Calculated properties

According to RPBE, an added Sb atom in CoSi2 [Fm-3m] (having taken the site of one Si, which it pushed off) (remark: not checked against measurements; a lower pair with a displaced host atom isn't counted; probably only metastable against splitting into two defects) has a formation energy relative to the most stable Sb site in the extreme Co-rich limit, where a native defect has zero formation energy of 1.71 eV, a formation energy relative to the most stable Sb site in the extreme Si-rich limit, where a native defect has zero formation energy of 1.26 eV and a ΔE_f relative to the most stable Sb site (midpoint chemical potentials) of 1.49 eV.